Calculated properties

formula & system & theory & remark & result \\
\hline
hydroxylated m-HfO$_{2}$($\bar{1}$11) with terminal and bridging OH coverages of 2.3 and 2.3 nm⁻² & surface O atom (bonded to 3 Hf, and to W of the adsorbate; 1.0 Å below the adsorbate-free surface's top heavy atom) beside the adsorbed product of the step O-H* + WCl5 → O-WCl4* + HCl, coverage 0.76 × 10¹⁴ cm⁻² & HSE06 ΔSCF on r²SCAN+rVV10 geometries & its lab check passed, but had no case like this; the product may have lower forms & O 1s core ionization energy (relative to the vacuum level of the surface with no adsorbate, calibrated using one experimental peak) 535.80 eV; O 1s BE shift from the substrate signal 0.61 eV \\
α-cristobalite SiO2(101) with 4.9 Si-CH3 per nm² & O atom (in O4Ru; bonded to Ru; one of 2 alike) of reacted RuO4 (turned into CH3O4Ru (with CH3 from the slab, on Si)), coverage 0.61 per nm² & r²SCAN ΔSCF on r²SCAN+rVV10 geometries & its lab check passed, but had no case like this; other products may be lower; less sure, as electrons probably drifted into a level that the hole pulls down & O 1s core ionization energy (relative to the vacuum level of the surface with no adsorbate, calibrated using one experimental peak) 536.93 eV; O 1s BE shift from the substrate signal 0.10 eV; final-state (screening) contribution to the O 1s binding energy shift from the substrate line -1.84 eV \\